Computed values

TaNb$_6$Pd (space group No. 139) by r²SCAN => plasma frequency 4.71 eV, rms Fermi velocity 4.43 ×10⁵ m/s, resistivity times mean free path 10.6 ×10⁻¹⁶ Ω m², lowest plasma frequency 3.81 eV, highest plasma frequency 5.11 eV, resistivity times mean free path along best axis 9.02 ×10⁻¹⁶ Ω m²
Sr2GaSi (space group P21/m) by r²SCAN => plasma frequency 2.13 eV, rms Fermi velocity 3.16 ×10⁵ m/s, resistivity times mean free path 36.9 ×10⁻¹⁶ Ω m², lowest plasma frequency 1.25 eV, highest plasma frequency 2.55 eV, resistivity times mean free path along best axis 26.4 ×10⁻¹⁶ Ω m²
HfTi2Ni4As4 (space group Pm) by r²SCAN => plasma frequency 0.94 eV, rms Fermi velocity 1.68 ×10⁵ m/s, resistivity times mean free path 105 ×10⁻¹⁶ Ω m², lowest plasma frequency 0.68 eV, highest plasma frequency 1.20 eV, resistivity times mean free path along best axis 72.6 ×10⁻¹⁶ Ω m²
HoNi2Ge2 (space group I4/mmm, No. 139) by r²SCAN => plasma frequency 4.97 eV, rms Fermi velocity 4.97 ×10⁵ m/s, resistivity times mean free path 11.0 ×10⁻¹⁶ Ω m², lowest plasma frequency 4.46 eV, highest plasma frequency 5.85 eV, resistivity times mean free path along best axis 8.93 ×10⁻¹⁶ Ω m²
Ca$_5$Au$_4$Ga (space group No. 123) by r²SCAN => plasma frequency 5.81 eV, rms Fermi velocity 7.50 ×10⁵ m/s, resistivity times mean free path 12.0 ×10⁻¹⁶ Ω m², lowest plasma frequency 4.91 eV, highest plasma frequency 6.21 eV, resistivity times mean free path along best axis 10.2 ×10⁻¹⁶ Ω m²
CaLaC4 (space group C2/m) by r²SCAN => plasma frequency 3.89 eV, rms Fermi velocity 7.30 ×10⁵ m/s, resistivity times mean free path 24.6 ×10⁻¹⁶ Ω m², lowest plasma frequency 3.03 eV, highest plasma frequency 4.58 eV, resistivity times mean free path along best axis 19.1 ×10⁻¹⁶ Ω m²
FeNi5As (space group P4/mmm) by r²SCAN => plasma frequency 2.27 eV, rms Fermi velocity 2.72 ×10⁵ m/s, resistivity times mean free path 29.5 ×10⁻¹⁶ Ω m², lowest plasma frequency 2.21 eV, highest plasma frequency 2.37 eV, resistivity times mean free path along best axis 28.8 ×10⁻¹⁶ Ω m²
MgIr$_2$Si$_2$ (space group No. 129) by r²SCAN => plasma frequency 4.48 eV, rms Fermi velocity 6.93 ×10⁵ m/s, resistivity times mean free path 18.4 ×10⁻¹⁶ Ω m², lowest plasma frequency 2.98 eV, highest plasma frequency 5.07 eV, resistivity times mean free path along best axis 14.7 ×10⁻¹⁶ Ω m²